KFe3(HAsO4)2(AsO4)2 [C2/c]
functional: r2SCAN+U shifted to the HSE06 gap
n(589 nm, E ⊥ ab): 1.81
refractive index along the b axis at 589 nm: 1.84
refractive index along the a axis at 589 nm: 1.85

copper zinc tin sulphide [Pmn2_1]
functional: r2SCAN shifted to the HSE06 gap
refractive index along the a axis at 589 nm: 2.72
refractive index along the b axis at 589 nm: 2.97
refractive index along the c axis at 589 nm: 3.01
expt.: Cu2ZnSnS4 (I-4): refractive index 2.715 (at 400 nm, 300 K, spectroscopic ellipsometry), refractive index 2.817 (at 590.4 nm, 300 K, spectroscopic ellipsometry)

HgSrGeSe4 [Ama2]
functional: r2SCAN+rVV10 shifted to the HSE06 gap
refractive index along the a axis at 589 nm: 2.73
refractive index along the b axis at 589 nm: 2.79
refractive index along the c axis at 589 nm: 3.10

EuSr2SbO6 [R-3]
functional: r2SCAN shifted to the HSE06 gap
real part of the refractive index at 589 nm with the electric field perpendicular to c: 1.84
refractive index along the c axis at 589 nm: 1.83